Within r2SCAN+rVV10, a P42/n Hf3Ge(100)/P4/nmm CaHCl(001) junction is found to have a d_min (film–substrate) of 2.51 Å and an interfacial dipole of 0.56 eV.
Within r2SCAN+rVV10, a Fd-3m YNi2(111)/Fddd Ag2SeO4(001) junction is found to have a d_min (film–substrate) of 1.92 Å and an interfacial dipole of -1.57 eV.
Within r2SCAN+rVV10, Fm-3m PbSe(100) on P41212 SiO2(001) is found to have a d_min (film–substrate) of 2.25 Å.
Pm-3m TbHg(100) on F-43m ZnSe(100) was studied in r2SCAN+rVV10, where its d_min (film–substrate) equals 2.72 Å and its interfacial dipole equals -2.42 eV.
Within r2SCAN+rVV10, a Fm-3m ZrN(100)/P21212 As2SO6(001) junction is found to have a d_min (film–substrate) of 2.07 Å and an interfacial dipole of -1.77 eV.
Within r2SCAN+rVV10, P63/mmc Cr2AlC(0001) on P4/mmm K2PdCl4(001) is found to have a d_min (film–substrate) of 3.54 Å and an interfacial dipole of 0.77 eV.
Within r2SCAN+rVV10, a Cmcm VB(001)/I23 Bi12SiO20(110) junction is found to have a d_min (film–substrate) of 1.41 Å and an interfacial dipole of 0.63 eV.
Within r2SCAN+rVV10, a P63/mmc V2AlC(0001)/Cm B4C(010) junction is found to have a d_min (film–substrate) of 2.03 Å and an interfacial dipole of 0.38 eV.
a Pm-3m ZrRu(100)/R-3m KLaO2(10-14) junction was studied in r2SCAN+rVV10, where its d_min (film–substrate) equals 2.19 Å and its interfacial dipole equals 2.32 eV.
a Fm-3m LaMg3(110)/R3c BiAlO3(11-20) junction was studied in r2SCAN+rVV10, where its d_min (film–substrate) equals 2.04 Å.
Within r2SCAN+rVV10, a P-3m1 PtSe2(0001)/R-3m SnSb2Te4(0001) junction is found to have a d_min (film–substrate) of 3.46 Å and an interfacial dipole of 0.28 eV.
a Fm-3m Pb(111)/Pa-3 PdSb2(111) junction was studied in r2SCAN+rVV10, where its d_min (film–substrate) equals 2.78 Å.
a Fd-3m HfW2(100)/Fm-3m NaCl(100) junction was studied in r2SCAN+rVV10, where its d_min (film–substrate) equals 2.56 Å and its interfacial dipole equals 0.99 eV.
Within r2SCAN+rVV10, Pm-3m ScPt(111) on Pa-3 RuS2(100) is found to have a d_min (film–substrate) of 2.34 Å and an interfacial dipole of -1.89 eV.
Within r2SCAN+rVV10, a P-3m1 Ni2In3(0001)/P63/mmc Na3As(0001) junction is found to have a d_min (film–substrate) of 2.78 Å and an interfacial dipole of 2.59 eV.
Within r2SCAN+rVV10, an Im-3m Ta(110)/Cm InGa3N4(010) [wurtzite (11-20)] junction is found to have a d_min (film–substrate) of 1.97 Å and an interfacial dipole of 0.68 eV.
an I4/mmm Ca2ZnN2(001)/Fd-3m MgAl2O4(100) junction was studied in r2SCAN+rVV10, where its d_min (film–substrate) equals 1.80 Å.
Imm2 Cu2GeTe3(010) on F-43m InAs(110) was studied in r2SCAN+rVV10, where its d_min (film–substrate) equals 2.35 Å and its interfacial dipole equals -0.26 eV.
Within r2SCAN+rVV10, a P42/mnm MoO2(101)/F-43m AlSb(110) junction is found to have a d_min (film–substrate) of 1.76 Å and an interfacial dipole of -1.06 eV.
Within r2SCAN+rVV10, an I4/mcm Ni2B(101)/Pnma Ca3AsN(100) junction is found to have a d_min (film–substrate) of 2.01 Å and an interfacial dipole of 3.13 eV.
Within r2SCAN+rVV10, a Pm-3m HoHg(110)/F-43m SiC(110) junction is found to have a d_min (film–substrate) of 2.29 Å and an interfacial dipole of -1.30 eV.
Within r2SCAN+rVV10, Fddd TiSi2(010) on P-3m1 Ge2Sb2Te5(0001) is found to have a d_min (film–substrate) of 2.81 Å and an interfacial dipole of -0.01 eV.
a Fm-3m Al(100)/Ibam SiSe2(010) junction was studied in r2SCAN+rVV10, where its d_min (film–substrate) equals 3.32 Å and its interfacial dipole equals 0.19 eV.
Fm-3m Fe3Si(110) on P-42m AgIn5Se8(001) was studied in r2SCAN+rVV10, where its d_min (film–substrate) equals 2.30 Å and its interfacial dipole equals -0.52 eV.
a P4/mmm MnPt(001)/Fd-3m Si(100) junction was studied in r2SCAN+rVV10, where its d_min (film–substrate) equals 2.42 Å and its interfacial dipole equals 0.04 eV.
I4/mmm TiAl3(101) on P21/m V2O5(001) was studied in r2SCAN+rVV10, where its d_min (film–substrate) equals 1.72 Å and its interfacial dipole equals -2.74 eV.
a P63/mmc Cr2AlC(0001)/P4/mbm KAlF4(001) junction was studied in r2SCAN+rVV10, where its d_min (film–substrate) equals 3.66 Å and its interfacial dipole equals 0.50 eV.
Within r2SCAN+rVV10, a Pm-3m HfRu(100)/Pnma SrV2O6(100) junction is found to have a d_min (film–substrate) of 1.96 Å and an interfacial dipole of -1.68 eV.
Within r2SCAN+rVV10, a Pm-3m ScPd3(100)/R-3m NaTmS2(10-14) junction is found to have a d_min (film–substrate) of 2.57 Å and an interfacial dipole of 0.78 eV.
Within r2SCAN+rVV10, a P63/mmc Zr(0001)/P-3m1 Ba5Nb4O15(0001) junction is found to have a d_min (film–substrate) of 2.19 Å and an interfacial dipole of 1.99 eV.
Pmmn RuB2(100) on R-3m KErS2(0001) was studied in r2SCAN+rVV10, where its d_min (film–substrate) equals 3.02 Å and its interfacial dipole equals 3.18 eV.
a Pm-3m PrCd(110)/Ia-3 Gd2O3(110) junction was studied in r2SCAN+rVV10, where its d_min (film–substrate) equals 2.35 Å and its interfacial dipole equals 2.09 eV.